Formula  Functional  Height of As above the clean surface's top atoms [Å]  Displacement of As from the lattice site [Å]  Distance from As to the nearest Ni [Å]  Bader charge of As [e]  Change in the slab's magnetic moment [μB]  Largest displacement of a host atom [Å]
substitutional As on a top-layer site of the ferromagnetic Ni(100) surface  rev-vdW-DF2  0.15  0.15  2.47  -0.12  -2.1  0.03